We ran r2SCAN+rVV10 on the reaction SiMe3* → SiMe2* + Me* (further dissociation; following SiMe3(NMe2) → SiMe3* + NMe2*; the grafted Si is bonded to three Cu of the surface) on bare Cu(111) facet (periodic surface cell, 0.88 nm²) and found that its net charge of the reacting Cu atom from Bader analysis of the transition state is 0.08 e, its net charge of the reacting Si atom from Bader analysis of the transition state is 1.77 e and its net charge of the reacting C atom from Bader analysis of the transition state is -0.33 e.